Computed values

Crystal	System	Method	Remark	Activation barrier for the reverse reaction, starting from the adsorbed products [eV]
(101) face of α-cristobalite (SiO₂) bearing 4.9 single silanols (≡Si–OH) per square nanometre	reaction O-GaEt2* + H2O2 → O-GaEt(OEt)* + H2O (oxidant's insertion; following O-H* + GaEt3 → O-GaEt2* + C2H6; the grafted Ga is bonded to one O and one OH of the surface), periodic cell with a 1.63 nm² cross section	rev-vdW-DF2//r²SCAN+rVV10	not checked against measurements; a higher saddle may lie on the way; the saddle covers only a later part of the step; the saddle covers only part of the step	0.09